Computed values

B<sub>4</sub>Ir<sub>3</sub>Zr (space group #176), O<sub>B</sub> (6-fold site), 1 in 16 by HSE06 → density of electronic states g(E) within roughly 0.4 eV on either side of the Fermi level 0.159 states/eV per atom
PtTa (space group #129) by HSE06 → calculated E<sub>gap</sub> 0.00 eV; vs expt.: PtTa (phase not stated): band gap 0 eV (a metal, no gap)
AgCuO<sub>6</sub>V<sub>2</sub> (space group #71) by mBEEF (remark: doubtful: it includes the strain energy of another functional's geometry) → ΔH<sub>f</sub> -1.74 eV atom⁻¹
Sb<sub>2</sub>Te<sub>3</sub>, Pb<sub>Sb</sub> in a sheet, 5.56% Pb by r2SCAN → WF 5.17 eV
Al<sub>4</sub>MgY (space group #71) by HSE06 (remark: doubtful: it includes the strain energy of another functional's geometry) → ΔH<sub>f</sub> -0.31 eV atom⁻¹
Ge<sub>2</sub>Pt<sub>2</sub>Y (space group #129), neutral V<sub>Ge</sub> (5-fold site), 30-atom cell, from the pure elements by vdW-DF3-opt2 (remark: doubtful: it includes the strain energy of another functional's geometry) → formation enthalpy 1.53 eV
AlCo<sub>2</sub>Si<sub>2</sub> (space group #164), Fe<sub>Co</sub>, 1 in 18 by HSE06 (remark: doubtful: it includes the strain energy of another functional's geometry) → substitution energy 1.43 eV
ordered Sn<sub>0.5</sub>Ge<sub>0.5</sub>SSe<sub>0.5</sub>Te<sub>0.5</sub> (space group #1) by LDA → density of electronic states g(E) within roughly 0.4 eV on either side of the Fermi level 0.192 states/eV per atom
Ag<sub>12</sub>CuIn<sub>3</sub> (space group #123), neutral V<sub>Ag</sub> (site 2 of 5), 32-atom cell, from the pure elements by PBEsol → formation enthalpy 0.76 eV
Nb<sub>5</sub>Se<sub>4</sub> (space group #87), Li<sub>Nb</sub> (7-fold site), 1 in 15 by HSE06 → substitution energy -0.70 eV
Rb (space group #139) by r²SCAN+SOC → density of electronic states g(E) within roughly 0.2 eV on either side of the Fermi level 0.827 states/eV per atom, average Fermi velocity 8.175 10⁵ m/s
ScTe (space group #194), Cl<sub>Te</sub> (site 2 of 2), 1 in 16 by r2SCAN → cell length a 4.121 angstrom, lattice constant c 13.79 angstrom, ⟨d⟩ from the doped site to its 6 NNs 3.153 angstrom, atomic volume change ΔΩ/Ω<sub>0</sub> -0.171 %
montroydite (HgO) (space group Pnma), Fe substituting for Hg, 1 in 16 by r²SCAN+rVV10 → cell length a 6.727 angstrom, b lattice parameter 5.319 angstrom, lattice constant c 3.501 angstrom, ⟨d⟩ from the doped site to its 2 NNs 1.864 angstrom, atomic volume change ΔΩ/Ω<sub>0</sub> -2.254 %
ordered In<sub>0.5</sub>Ga<sub>0.5</sub>S<sub>0.5</sub>Te<sub>0.5</sub> (space group #160), 2D sheet, 3 layers by rVV10 (remark: doubtful) → ionization potential (IP) 6.05 eV
Mg<sub>4</sub>MnSTe<sub>4</sub> (space group #82), (100) surface plane, 19.7 Å film by PBEsol → largest atomic spin magnetic moment 4.267 Bohr magnetons
ordered Sn<sub>0.5</sub>Ge<sub>0.5</sub>O<sub>2</sub> (space group #12), neutral V<sub>O</sub> (next to 1 Ge and 2 Sn), 36-atom cell by HSE06 → average outward displacement of the defect's nearest neighbors -0.024 angstrom, maximum change in position of a host atom 0.208 angstrom